Computed values

Calculations on InIrLi₂ (F4̄3m) with PBEsol with the coupling to phonons yield a Sommerfeld coefficient of 3.61 mJ/(mol K²).